Simulation summary

compound, symmetry, functional, remark, formation energy [eV per atom]
CaMg5W2O12, #2, SCAN, doubtful: it includes the strain energy of another functional's geometry, -2.8